Simulation summary

We ran PBE0-D3(BJ) on the gas-phase reaction Ru(acac)2(CO)2 + NH3 → Ru(NH2)(acac)(CO)2 + Hacac (acac: acetylacetonato) (remark: not checked against measurements; the saddle lies below the separated products; a lower saddle may have been missed; the barrier from the reactants' complex may be much higher) and found that its ΔH^‡ at 298 K for one step, referenced to isolated reactants is 90.5 kJ/mol and its S(TS) − ΣS(separated reactants) at 298 K and 1 bar, one step is -142 J/(mol K).
We ran r2SCAN-D4//PBE0-D3(BJ) on the gas-phase reaction Al(C2H5)2(dmap) → AlH(C2H5)(dmap) + C2H4 (dmap: 1-dimethylamino-2-propoxide) (remark: the same calculation in ωB97M-V missed its lab check on main-group barriers) and found that its one-step enthalpy of activation, 298 K is 186.0 kJ/mol.
We ran RPBE//PBE0-D3(BJ) on the gas-phase reaction SiF3CH3 → CH3F + SiF2 (remark: the same calculation in ωB97M-V missed its lab check on main-group barriers) and found that its one-step enthalpy of activation, 298 K is 449.3 kJ/mol.
We ran rev-vdW-DF2//PBE0-D3(BJ) on the gas-phase reaction HN(CH3)2 → CH3NCH2 + H2 (remark: the same calculation in ωB97M-V missed its lab check on main-group barriers) and found that its one-step enthalpy of activation, 298 K is 382.1 kJ/mol.
We ran PBE0-D3(BJ) on the gas-phase reaction ZnCl(NHiPr) → ZnCl(NH2) + propene (remark: not checked against measurements) and found that its Δ‡H at 298 K (one step) is 259.2 kJ/mol and its activation entropy ΔS‡ at T = 298 K and p = 1 bar for a single step is -2 J/(mol K).
We ran ωB97M(2)//PBE0-D3(BJ) on the gas-phase reaction AsH3 + NH3 → AsH2(NH2) + H2 (remark: not checked against measurements; the barrier from the reactants' complex may be much higher) and found that its ΔH^‡ at 298 K for one step, referenced to isolated reactants is 249.6 kJ/mol.
When the gas-phase reaction Zn(acac)2 + HF → ZnF(acac) + Hacac (acac: acetylacetonato) is calculated with CCSD(T)//PBE0-D3(BJ) (remark: not checked against measurements; the saddle lies below the separated products; the barrier from the reactants' complex may be much higher), the ΔH^‡ at 298 K for one step, referenced to isolated reactants is 11.0 kJ/mol.
When Ga(C2H5)3 + OH → Ga(C2H4)(C2H5)2 + H2O (abstraction, gas phase) is calculated with PBE0-D3(BJ)//ωB97X-D3(BJ) (remark: the same calculation in ωB97M-V missed its lab check on activation energies; the saddle lies below the separated products), the enthalpy barrier at 298 K with respect to the free reactants on the doublet potential energy surface is -129.0 kJ/mol.
When the gas-phase reaction Rh(acac)3 + NH3 → Rh(NH2)(acac)2 + Hacac (acac: acetylacetonato) is calculated with ωB97M-V//PBE0-D3(BJ) (remark: not checked against measurements; the saddle lies below the separated products; a lower saddle may have been missed; the barrier from the reactants' complex may be much higher), the ΔH^‡ at 298 K for one step, referenced to isolated reactants is 103.1 kJ/mol, the one-step Gibbs activation energy at 298 K and 1 bar with respect to the free reactants is 144 kJ/mol, the one-step Gibbs activation energy at 500 K and 1 bar with respect to the free reactants is 172 kJ/mol and the one-step Gibbs activation energy at 700 K and 1 bar with respect to the free reactants is 199 kJ/mol.
When the gas-phase reaction W(CH3)6 → W(CH2)(CH3)4 + CH4 is calculated with rev-vdW-DF2//PBE0-D3(BJ) (remark: the same calculation in ωB97M-V missed its lab check on main-group barriers), the one-step enthalpy of activation, 298 K is 124.0 kJ/mol.
When the gas-phase ligand exchange Si(CH3)3(N(CH3)2) + BH3 → SiH(CH3)3 + BH2N(CH3)2 is calculated with CCSD(T)//ωB97X-D3(BJ) (remark: not checked against measurements), the ΔH‡(298 K) relative to separated reactants on the singlet surface is -28.1 kJ/mol.
We ran PBE0-D3(BJ) on the gas-phase reaction BHCl2 → BCl + HCl (remark: the same calculation in ωB97M-V missed its lab check on main-group barriers; the saddle lies below the separated products) and found that its one-step enthalpy of activation, 298 K is 352.4 kJ/mol and its one-step entropy of activation (298 K, 1 bar) is 17 J/(mol K).